First-principles data

formula, symmetry, system, functional, remark, result
cubic gallium(III) arsenide, -, O_As–O_As complex, DFT-HSE06, the host may rearrange around O_As–O_As(0); the host may rearrange around O_As(-1), binding energy of the complex (isolated defects minus complex) for (O_As-O_As)× formed from O_As′ + O_As• 1.49 eV
CaTi₅O₁₁ (calcium titanium oxide), Pnma, "(110) facet, outermost layer O, subsurface half a plane of Ti, 3 O, Ti, O, CaO₂, Ti, half a plane of Ti, O, 2 O, Ti and O, from the bulk band edges", DFT-HSE06, -, electron affinity χ 3.70 eV
Rb₂AgTaS₄ (rubidium silver tantalum sulfide), Fddd, "point defect V_Ta×, Ta-rich", r2SCAN+rVV10, -, E_f 6.27 eV
SrLaAgSeS₂, Cmcm, "(001) facet, outermost layer half a plane of SrAgSe, subsurface S", r2SCAN+rVV10, -, calculated forbidden gap width at the crystal surface 1.60 eV
Bi₃InMo₂O₁₂ (bismuth indium molybdenum oxide), C2/c, point defect In_Mo, DFT-HSE06, -, trap level E_t − E_v (3+/1+) 0.23 eV; trap depth E_c − E_t (3+/1+) 3.72 eV; trap level E_t − E_v (1+/0) 0.67 eV; trap depth E_c − E_t (1+/0) 3.29 eV
PrI₂Cl, Cmcm, -, r2SCAN+rVV10, 4f levels left out, formation energy relative to the convex hull 26 meV/atom; D_calc 5.04 g/cc; formation enthalpy with spin-orbit coupling -1.995 eV per atom
SrAgVO₄ (strontium silver vanadium oxide), P2₁/m, "(010) facet, outermost layer O, subsurface SrAgVO₂, from the bulk band edges", DFT-HSE06, -, IP 7.30 eV
monoclinic hafnia, P2₁/c, F_O–Ca_Hf complex, DFT-HSE06, -, binding energy of the complex (isolated defects minus complex) for Fermi level in the middle of the gap 1.02 eV; binding energy of the complex (isolated defects minus complex) for Fermi level at the conduction band minimum 0.82 eV
Ge₂As₂Se₅, P3̄m1, "point defect V_Se, Wyckoff position 2d (1/3, 2/3, 0.41), most favorable growth conditions for the defect", r2SCAN+rVV10 with HSE06 band edges, "further charges may be stable; By its imaginary polar vibration the perfect crystal would distort at 0 K, and these numbers are for the undistorted form", formation energy E_f of the defect with charge +2 for a Fermi level at the top of the valence band 0.12 eV; formation energy E_f of the defect with charge +1 for a Fermi level at the top of the valence band 0.56 eV; formation energy E_f of the defect with charge 0 for a Fermi level at the top of the valence band 0.54 eV
zinc tetracyanoplatinate, P4₂/mcm, "(100) facet, outermost layer half a plane of Zn, subsurface 2 N", DFT-r2SCAN, -, tensile surface stress τ averaged over in-plane directions -0.7 N/m
B20 manganese monosilicide, -, "(111) facet, outermost layer Mn, subsurface 3 Si and, on the other side, outermost layer Si, subsurface 3 Mn", DFT-r2SCAN, -, mean surface energy γ 2.07 J m-2; mean tensile surface stress averaged over in-plane directions 0.6 N/m
YZnPO, R3̄m, point defect Al_Zn, DFT-HSE06, -, trap level E_t − E_v (1+/0) 1.85 eV; trap depth E_c − E_t (1+/0) 0.19 eV; trap level E_t − E_v (0/1-) 1.87 eV; trap depth E_c − E_t (0/1-) 0.17 eV